DFT results

Compound & Symmetry & Method & Lowest optical phonon at the zone centre (negative if imaginary) [cm⁻¹] \\
\hline
hafnium zirconium selenide Hf$_{3}$Zr$_{2}$Se$_{10}$ & P$\bar{3}$m1, no. 164 & r2SCAN+rVV10 & 12.54 \\
sodium arsenide NaAs & P4/mmm, no. 123 & DFT (PBEsol) & 136.6 \\